Calculated properties

Q: What does ωB97M-V//ωB97X-D3(BJ) give for the gas-phase dissociation InMe2(iPr-amd)⁺ → InMe(iPr-amd) + CH3⁺ (iPr-amd: N,N'-diisopropylacetamidinato) (remark: not checked against measurements)?
A: The dissociation energy at 0 K is 5.54 eV.

Q: What does ωB97M-V//ωB97X-D3(BJ) give for the gas-phase dissociation NbCl4(OtBu)⁻ → NbCl4 + OtBu⁻ (remark: not checked against measurements)?
A: The dissociation energy at 0 K is 4.48 eV.